DFT results

4H-SiC (P63mc), Ti on Si's site next to interstitial N, 4H polytype, charge 0, Cs symmetry, local vibrational mode: the 2nd highest of 2, mostly of atoms other than the defect's N, in a phonon gap; r2SCAN; kinetic energy fraction of the mode localized on a C neighbor at 1.34 Å from the defect N: 0.54; kinetic energy fraction of the mode localized on a Ti neighbor at 1.93 Å from the defect N: 0.08; fractional contribution of a nearby silicon atom to the kinetic energy of the mode (greater of 2 such contributions): 0.07; fraction of the mode's kinetic energy localized on the defect's N atom: 0.07; modal KE fraction (nearby Si, lower value of 2): 0.07
rutile SnO2, substitutional antimony impurity at the tin site adjacent to a substitutional aluminum impurity at the tin site, charge +1, spin 1/2, about C1 symmetry, nucleus: Sn with 6 O at 2.03 to 2.22 Å, 2.22 Å from the atom with the most spin, the lower in isotropic coupling's size of 2 such; DD-PBE0 on HSE06 geometries; atomic spin population (Voronoi partitioning): -0.006 electrons
Si dangling bond (backed by two Si and one O) with P in place of the Si near the interface of SiO2 on Si0.75Ge0.25(001) strained to Si, at a depth of 0.8 Å in the Si0.75Ge0.25 from interface 2; HSE06 (remark: one site in one model; not checked against measurements); passivation reaction energy (negative if exothermic) exchanging atoms with black P and Si (Fermi level at mid-gap of Si0.75Ge0.25): -0.27 eV
(-111) face of monoclinic-phase HfO2 hydroxylated to 2.3 terminal and 2.3 bridging OH nm⁻² with 2.3 coadsorbed H2O nm⁻², surface O atom (bonded to 3 Hf, and to Zn of the adsorbate; 1.9 Å below the adsorbate-free surface's top heavy atom) beside the adsorbed product of the step O-H* + ZnEt2 → O-ZnEt* + C2H6, surface coverage 0.76 nm⁻²; r2SCAN+rVV10 (remark: the product may have lower forms); smallest bonded O–Hf distance: 2.09 angstrom; longest O–Hf bond length: 2.26 angstrom; O–Zn bond length to the adsorbate: 2.27 angstrom
loss of one H atom from adsorbed Ir(CH2CHCH2)3 to the Ir(100) surface, leaving Ir(CH2CHCH2)2(CH2CHCH)* and H*; optB88-vdW//rev-vdW-DF2 (remark: the same calculation in rev-vdW-DF2 missed its lab check); intrinsic activation energy of the surface step, from the adsorbed reactant: 0.60 eV; transition-state energy relative to the gas-phase reactant: -1.19 eV
splitting of surface-bound AlH(CH3)2 into adsorbed Al(CH3)2 and one hydrogen adatom on the aluminum-terminated (110) face of Al3Ti precovered with 10.0 chlorine atoms per square nanometer, supercell area of 1.4 nm²; rev-vdW-DF2 (remark: this method missed its lab check on clean surfaces' barriers; the surface itself rearranges; an adsorbed state may be short-lived; the layer has a lower arrangement that the search missed; the barrier may be far too high, as the path may not begin at the reactant's lowest pose; the saddle has no imaginary mode on a rigid slab; may include a further rebuilding of the surface); intrinsic activation energy of the surface step, from the adsorbed reactant: 0.41 eV
ligand exchange Ti(N(CH3)2)4(g) + SiH2I2(g) → Ti(N(CH3)2)3I(g) + SiH2IN(CH3)2(g); transition-state theory with Eckart tunneling on PBE0-D3(BJ)//ωB97X-D3(BJ) (remark: not checked against measurements; part of the path wasn't followed, so the barrier may be higher; overstated, as the saddle lies below the reactants); log10 of the high-pressure-limit rate constant (cm³ molecule⁻¹ s⁻¹) at 100 °C: -16.1; log10 of the high-pressure-limit rate constant (cm³ molecule⁻¹ s⁻¹) at 200 °C: -16.3; log10 of the high-pressure-limit rate constant (cm³ molecule⁻¹ s⁻¹) at 300 °C: -16.4; log10 of the high-pressure-limit rate constant (cm³ molecule⁻¹ s⁻¹) at 400 °C: -16.5
α-Al2O3 (R-3c), substitutional hafnium impurity at the aluminum site adjacent to a substitutional germanium impurity at the aluminum site, in the q = -2 charge state; r2SCAN (remark: such values missed their lab check); average change in oxygen 1s binding energy from its perfect-crystal value for 3 atoms 2.0 Å from the defect center (initial-state approximation): -1.36 eV; average change in oxygen 1s binding energy from its perfect-crystal value for 3 atoms 2.6 Å from the defect center (initial-state approximation): -1.06 eV; average change in oxygen 1s binding energy from its perfect-crystal value for 3 atoms 3.2 Å from the defect center (initial-state approximation): -0.94 eV; initial-state O 1s core-level shift ΔEB with respect to the perfect crystal for the atom at 4.2 Å from the defect centre: -0.32 eV; average change in oxygen 1s binding energy from its perfect-crystal value for 3 atoms 6.1 Å from the defect center (initial-state approximation): -1.21 eV
OH-terminated amorphous Ta2O5 (4.7 OH nm⁻²), Ta atom (in C8H20N2OTa; bonded to 2 N and O, and to O of the surface) of the adsorbed product of the step O-Ta(NtBu)(NEt2)2* + H2O → O-Ta(NtBu)(NEt2)(OH)* + HNEt2 (earlier: Ta(NtBu)(NEt2)3 binds at O-H and loses NEt2 as HNEt2), surface coverage 0.79 nm⁻²; r2SCAN ΔSCF on r2SCAN+rVV10 geometries (remark: its lab check passed, but had no case like this; one small patch, and a learned potential made the glass; the surface is metastable, as it has a lower form; the product may have lower forms; less sure for a transition metal in a compound); Ta 4f7/2 binding energy shift relative to the substrate peak: -1.53 eV; initial-state contribution to the Ta 4f7/2 core-level shift relative to the substrate peak: -1.85 eV; ΔBE_final(Ta 4f7/2) vs. substrate peak: 0.32 eV
OH-terminated amorphous SiO2 (4.1 OH nm⁻²), reaction O-H* + SiMe4 → O-SiMe3* + CH4 (first ligand exchange), cell area 1.45 nm²; transition-state theory on r2SCAN+rVV10 (remark: this method missed its lab check on barriers; one patch of a glass that a learned potential made; the reference surface relaxed to a lower form); log10 k for the surface reaction of the adsorbed reactant (k in s⁻¹, 300 °C): -0.3; log10 k for the surface reaction of the adsorbed reactant (k in s⁻¹, 400 °C): 1.7
GaAs, substitutional iridium impurity at the gallium site, M_tot = 1 μ_B at q = +1, M_tot = 2 μ_B at q = 0; DD-r2SCAN (remark: the spin is unsure); (+1/0) CTL above the VBM: 0.54 eV; (+1/0) CTL below the CBM: 0.80 eV
amorphous oxide with a metal composition of In:Ga:Zn = 5:1:3, In atom (bonded to 6 O; 3.48 Å from the defect) at an O vacancy holding one H (charge +1; as H on metal; the missing O was bonded to 1 In, 1 Ga and 1 Zn; nearest metals Ga at 1.7 Å, Zn at 1.8 Å, In at 2.3 Å, Zn at 3.4 Å and In at 3.5 Å); HSE06 on r2SCAN geometries (remark: such values missed their lab check, which had only other elements; a learned potential made the glass); C_Q(¹¹⁵In): 118 MHz
the aqueous equilibrium [Bi(C2H8N2)(H2O)5]³⁺ ⇌ [Bi(C2H8N2)(OH)(H2O)4]²⁺ + H⁺, ligand, in any protonation state: ethylenediamine; PBE0-D3(BJ)/SMD//B3LYP-D4 with no outer waters and a literature proton hydration energy (remark: the same calculation in ωB97M-V/SMD missed its lab check; the method's mean absolute error on like measurements is 4.1 log units); acid ionization constant (pK_a) at 25 °C: 0.6
(2×1)-reconstructed Ge(100) surface with each dimer atom capped by a single Br, etch step (*Ge)GeBr3 + HCl(g) → *GeH + GeBr3Cl(g) (HCl breaking the last Ge-Ge back bond; once the site has reacted with 2 Br2), cell area 1.28 nm²; r2SCAN+rVV10 (remark: this method missed its lab check on barriers; a barrierless path may exist; a higher saddle may lie on the way; includes the strain of a crowded layer; other bonds change too; the saddle covers only a later part of the step); barrier height above the first point on the reaction path: 0.83 eV; transition-state energy relative to the separated reactants: -0.32 eV
NH2/NH-terminated β-Si3N4(10-10) (4.5 NH2 nm⁻², 4.5 NH nm⁻²), band of the rock of CH3 bonded to N (the highest in wavenumber of 3 such; 3 modes per cell) at the reacting site after the step N-H* + Hf(NMe2)4 → N-Hf(NMe2)3* + HNMe2, 1.3 nm² surface cell; rev-vdW-DF2 (remark: such values missed their lab check in r2SCAN+rVV10; the product may have lower forms); intensity-weighted mean harmonic frequency: 1230 1/cm
amorphous CaMgSi2O6 network, reaction Ca-O + HF → Ca-F + H-O of one molecule with one Ca-O bond, for cleavage of one typical Ca–O bond of length 2.26 Å, Ca center bound to 6 O, departing O bound to 1 Si and 3 Ca, angles at O of 90°, 117° and 127° to the bond; r2SCAN+rVV10 (remark: this method missed its lab check on reaction energies; a learned potential made the glass; other bonds change too; the search is unsure in glasses with a metal; the molecule falls apart with no barrier; the attacked bond doesn't fully break; includes a lasting rearrangement of the glass); Gibbs free energy of reaction at 25 °C with each gas at 1 bar: 0.38 eV; Gibbs free energy of reaction at 400 °C with each gas at 1 bar: 0.96 eV; Gibbs free energy of reaction at 900 °C with each gas at 1 bar: 1.72 eV
amorphous In-Ga-Zn oxide (In:Ga:Zn = 4:1:1), O atom (bonded to 4 In; 3.19 Å from the defect) at interstitial H (charge +1; as a hydroxyl; nearest metals In at 2.7 Å, Zn at 2.7 Å, Zn at 2.8 Å, In at 2.8 Å and In at 2.9 Å); r2SCAN (remark: such values missed their lab check; a learned potential made the glass); ¹⁷O quadrupole coupling constant (C_Q): -3.00 MHz; η (EFG): 0.50
reaction HCOOH* + Cl* → HCOO* + HCl* on the Rh(100) surface; r2SCAN+rVV10//rev-vdW-DF2 (remark: the same calculation in rev-vdW-DF2 missed its lab check; freeing the products takes more than this barrier; probably too high; no saddle, and the path may rise further; a reactant or product has no intact minimum); top of the proposed energy profile, referenced to the individually adsorbed reactants: 1.12 eV
bare bixbyite In2O3(111), etch step *InF2 + HF(g) → *InF2-F + H (on 1 O), where F is shared with In and In (HF splitting its H-F bond; once the site has reacted with 2 HF), 1.78 nm² cell; RPBE//r2SCAN+rVV10 (remark: not checked against measurements; an adsorbed atom ends beneath the surface; other bonds change too); energy of the same dissociation relative to the separated reactants, product in its lowest-energy structure found even if bonded otherwise than in the equation: -0.10 eV
amorphous In-Ga-Zn oxide (In:Ga:Zn = 5:1:6), O atom (bonded to 1 In, 1 Ga and 2 Zn at 1.88 to 2.23 Å), defect-free, quenched sample 5; r2SCAN (remark: such values missed their lab check; a learned potential made the glass); ¹⁷O quadrupole coupling constant (C_Q): 1.79 MHz; η (EFG): 0.75
monoclinic (P21/c) ZrO2 with V on 6.25% of cation sites and N on 3.12% of anion sites, fully relaxed Zr30V2O62N2 supercell, one special quasi-random structure; PBEsol; average clamped static dielectric constant: 21.5; lowest principal low-frequency permittivity at constant strain, electronic plus ionic: 18.4; middle principal static relative permittivity at fixed strain: 23.0; largest principal static relative permittivity ε^S: 23.2
Nb adatom on Mo(110), before reaction with the surface; PBEsol (remark: the same calculation in r2SCAN+rVV10 missed its lab check; the program warned about an electronic state); binding energy relative to the free atom (positive = bound): 6.84 eV
a free-standing (100) film of 6 cation layers cut from β (C2/m) Ga2O3, indexed on a 12.2 × 3.0 × 5.8 Å cell, 2×1 cell, bare, doped with 1 Al for Ga per 35 Å² cell, dopants in the middle layers; one-shot HSE06 on r2SCAN+rVV10 orbitals and geometries (remark: not checked against measurements; the k-mesh can miss a band edge); E_vac − E_VBM at the surface with the higher E_vac: 8.18 eV; ionization energy (IE) on the side with the lower vacuum energy: 8.06 eV; E_vac − E_CBM at the surface with the higher vacuum level: 4.13 eV; electron affinity of the surface with the lower vacuum level: 4.01 eV; calculated electronic band gap (counting any surface states): 4.05 eV
the aqueous cleavage of the Si-O bond of Si(CH3)(OH)2-OSi(OH)3 (a cluster model of a low-k organosilicate) by water (helped by NH3), 3 further explicit waters, etchant at 1 mol/L, associative path; PBE0-D3(BJ)/SMD//B3LYP-D4 (remark: this method missed its lab check); free energy of the pre-reaction complex with respect to the isolated reactants at 25 °C: -0.6 kJ mol⁻¹; Gibbs free energy change at 25 °C from the separated reactants to transition state 1 (Si-O bond-forming step): 62.4 kJ mol⁻¹; G(adduct intermediate) − G(separated reactants) at 25 °C: 56.7 kJ mol⁻¹; Gibbs free energy of TS2 (Si–O bond cleavage) relative to the separated reactants at 25 °C: 69.9 kJ mol⁻¹; relative Gibbs energy of the post-reaction complex (25 °C, separated reactants as zero): 15.6 kJ mol⁻¹